| Crystal | Space group | Theory | Colour CIELAB (L*) | Colour CIELAB (a*) | Colour CIELAB (b*) | Colour CIELAB (C*) |
|---|---|---|---|---|---|---|
| Ca3Si | #62 | DFT (r2SCAN) | 79 | -1 | 7 | 7 |
| Ca2Ni2Rh3B4 | Fmmm | DFT (r2SCAN) | 76 | -2 | 8 | 8 |
| Ca2PdAl | #160 | r2SCAN+rVV10 | 84 | 5 | 3 | 6 |
| manganese monogermanide (MnGe) | #194 | DFT (r2SCAN) | 76 | -2 | 1 | 2 |
| Dy2Pd2Cd | #127 | DFT (r2SCAN) | 75 | 3 | 2 | 4 |
| YZr3N4 | #65 | DFT (r2SCAN) | 95 | -16 | 52 | 55 |
| Y2ScRu | #62 | DFT (r2SCAN) | 77 | 0.00 | -2 | 2 |
| La2HfRh3As4 | #115 | DFT (r2SCAN) | 72 | 2 | 0.00 | 2 |